Computed values

Q: What does BEEF-vdW on rescaled rev-vdW-DF2 geometries give for a single Mg impurity on a lattice site in the uppermost plane of the stepped (211) surface of Rh (remark: the same calculation in rev-vdW-DF2 missed its lab check on pure metals)?
A: The substitution energy (Mg taken from solid Mg, Rh returned to solid Rh) is -1.64 eV and the segregation energy (from the like site 4.5 Å deep, negative if this site is favored) is -0.96 eV.

Q: What does rev-vdW-DF2 give for Rh substituting for one Co atom at a depth of 2.1 Å in Al/Co-terminated CoAl(110) (remark: this method missed its lab check on pure metals)?
A: The substitution energy (Rh taken from solid Rh, Co returned to ferromagnetic solid Co) is -0.82 eV and the segregation energy (from the like site 4.1 Å deep, negative if this site is favored) is -0.05 eV.

Q: What does RPBE on r2SCAN geometries give for In_Ni substitutional defect in amorphous Ni60Nb40 (averaged over the different sites) (remark: not checked against measurements; a learned potential made the glass; only 2 sites gave a value)?
A: The substitution energy (against bulk In and bulk Ni) is 1.30 eV.

Task: estimate the rev-vdW-DF2 result for Pt substituting for one Ti atom at a depth of 5.1 Å in Si/Ti-terminated TiSi(210) (in the b < c < a setting) (remark: this method missed its lab check on pure metals).
Answer: substitution energy (Pt taken from solid Pt, Ti returned to solid Ti) 1.73 eV

Q: What does RPBE on rescaled rev-vdW-DF2 geometries give for W in place of one Ni atom 1.4 Å below the Al-terminated NiAl(100) surface (remark: the same calculation in rev-vdW-DF2 missed its lab check on pure metals; the clean slab may be magnetic)?
A: The substitution energy (W taken from solid W, Ni returned to ferromagnetic solid Ni) is 1.71 eV.

Task: estimate the r2SCAN+rVV10 on rescaled rev-vdW-DF2 geometries result for H_Si in δ-Ni2Si(100) (Ni termination, depth 0.6 Å) (b < a < c, H relaxed to the side of the vacancy, includes forming the vacancy) (remark: the same calculation in rev-vdW-DF2 missed its lab check on pure metals; the clean slab may be magnetic).
Answer: substitution energy (H taken from gaseous ½ H2, Si returned to solid Si) 2.27 eV

Q: What does RPBE on rescaled rev-vdW-DF2 geometries give for Ga substituting for one Si atom at a depth of 1.9 Å in Co/Si-terminated CoSi2(110) (remark: the same calculation in rev-vdW-DF2 missed its lab check on pure metals)?
A: The substitution energy (Ga taken from gaseous GaH3 minus 3/2 H2, Si returned to solid Si) is -0.48 eV and the segregation energy (from the like site 3.8 Å deep, negative if this site is favored) is 0.05 eV.

Task: estimate the r2SCAN+rVV10 on rescaled rev-vdW-DF2 geometries result for Ge substituting for one Ti atom at a depth of 0.2 Å in Si/Ti-terminated Ti5Si3(0001) (remark: the same calculation in rev-vdW-DF2 missed its lab check on pure metals; the slab may have a lower magnetic state; a whole plane shifted sideways, so it may depend on the slab's size).
Answer: substitution energy (Ge taken from solid Ge, Ti returned to solid Ti) 0.37 eV and segregation energy (from the like site 5.1 Å deep, negative if this site is favored) -2.20 eV

Task: estimate the RPBE on rescaled rev-vdW-DF2 geometries result for Pd in place of one Mo atom 2.3 Å below the Mo/Si-terminated tetragonal MoSi2(110) surface (remark: the same calculation in rev-vdW-DF2 missed its lab check on pure metals).
Answer: substitution energy (Pd taken from solid Pd, Mo returned to solid Mo) 1.73 eV and segregation energy (from the like site 4.6 Å deep, negative if this site is favored) -0.33 eV

Task: estimate the rev-vdW-DF2 result for H in place of one Ru atom 2.3 Å below the Ru(10-11) surface (H sits at the side of the vacancy, whose formation is included) (remark: this method missed its lab check on pure metals).
Answer: substitution energy (H taken from gaseous ½ H2, Ru returned to solid Ru) 2.61 eV and segregation energy (from the like site 4.4 Å deep, negative if this site is favored) 0.01 eV

Task: estimate the RPBE on rescaled rev-vdW-DF2 geometries result for Ni at one N site 0.8 Å deep in the N-terminated ε-TaN(10-11) slab (Ni shifts off the site during geometry optimization) (remark: the same calculation in rev-vdW-DF2 missed its lab check on pure metals).
Answer: substitution energy (Ni taken from ferromagnetic solid Ni, N returned to gaseous NH3 minus 3/2 H2) 1.27 eV and segregation energy (from the like site 4.8 Å deep, negative if this site is favored) -3.65 eV

Task: estimate the r2SCAN+rVV10 on rescaled rev-vdW-DF2 geometries result for Sn in place of one Ti atom 1.0 Å below the Si-terminated C49-TiSi2(021) surface (axes a < c < b, Sn relaxes off the site) (remark: the same calculation in rev-vdW-DF2 missed its lab check on pure metals; the real surface would probably be partly covered by its own adatoms; metastable, as the impurity lies lower away from the site).
Answer: substitution energy (Sn taken from solid α-Sn, Ti returned to solid Ti) 2.45 eV

Task: estimate the BEEF-vdW on rescaled rev-vdW-DF2 geometries result for Zn substituting for one Si atom at a depth of 1.6 Å in Ni/Si-terminated NiSi(010) (crystal axes b, a, c in order of increasing length) (remark: the same calculation in rev-vdW-DF2 missed its lab check on pure metals).
Answer: substitution energy (Zn taken from solid Zn, Si returned to solid Si) 0.78 eV and segregation energy (from the like site 5.0 Å deep, negative if this site is favored) 0.11 eV

Task: estimate the RPBE on rescaled rev-vdW-DF2 geometries result for W(100) with one W atom 4.6 Å below the surface replaced by Nb (remark: the same calculation in rev-vdW-DF2 missed its lab check on pure metals).
Answer: substitution energy (Nb taken from solid Nb, W returned to solid W) -0.18 eV

Task: estimate the rev-vdW-DF2 result for Sb in place of one Mo atom 3.0 Å below the Mo(100) surface (remark: this method missed its lab check on pure metals).
Answer: substitution energy (Sb taken from gaseous SbH3 minus 3/2 H2, Mo returned to solid Mo) -0.77 eV and segregation energy (from the like site 4.6 Å deep, negative if this site is favored) -0.48 eV

Task: estimate the RPBE on r2SCAN geometries result for Ge_Ni substitutional defect in amorphous Ni55W45 (averaged over the different sites) (remark: not checked against measurements; a learned potential made the glass).
Answer: substitution energy (against bulk Ge and bulk Ni) -0.21 eV

Q: What does RPBE on rescaled rev-vdW-DF2 geometries give for the Ni_Sc defect in the topmost plane of the Sc-terminated (010) surface of ScSi (unit-cell axes c < a < b) (remark: the same calculation in rev-vdW-DF2 missed its lab check on pure metals)?
A: The substitution energy (Ni taken from ferromagnetic solid Ni, Sc returned to solid Sc) is 1.28 eV and the segregation energy (from the like site 4.8 Å deep, negative if this site is favored) is -0.85 eV.

Task: estimate the PBEsol on r2SCAN geometries result for amorphous W4N with one W atom replaced by V (averaged over the different sites) (remark: not checked against measurements; a learned potential made the glass).
Answer: substitution energy (against bulk V and bulk W) -0.57 eV

Task: estimate the BEEF-vdW on rescaled rev-vdW-DF2 geometries result for Ag substituting for one Ru atom at a depth of 4.2 Å in Al/Ru-terminated RuAl(110) (remark: the same calculation in rev-vdW-DF2 missed its lab check on pure metals).
Answer: substitution energy (Ag taken from solid Ag, Ru returned to solid Ru) 0.85 eV

Q: What does r2SCAN meta-GGA give for Zr_Ta substitutional defect in amorphous Ta40W35Si25 (averaged over the different sites) (remark: not checked against measurements; a learned potential made the glass; only 2 sites gave a value)?
A: The substitution energy (against bulk Zr and bulk Ta) is 0.03 eV.